Simulation summary

Within r2SCAN, the chlorine-on-oxygen substitutional defect in InGaZnO4 (amorphous, 3 K/ps cooling) (O site coordinated by one Ga (1.85 Å), one Zn (1.96 Å) and two In (2.16, 2.38 Å) in the pristine host) (remark: a learned potential made the glass; not checked against measurements; one site in one model) is found to have an energy change on filling the oxygen vacancy from ½Cl2 (charge 0 before and +1 after, Fermi level at the conduction band edge, negative if favourable) of -1.04 eV and an energy change on filling the oxygen vacancy from ½Cl2 (charge +2 before and +1 after, Fermi level at the conduction band edge, negative if favourable) of -2.30 eV.